{"formula": "tantalum dihydride (TaH2)", "sg": "#225", "xc": "RPBE + Boltzmann transport with electron-phonon scattering", "remark": "the same calculation in r2SCAN missed its lab check on Hall coefficients for a constant mean free path", "ordinary RH at 295 K (low-field limit, negative if electron-like) [×10⁻¹⁰ m³/C]": -2.25, "lattice-scattering-limited Hall mobility at 295 K [cm²/Vs]": 11}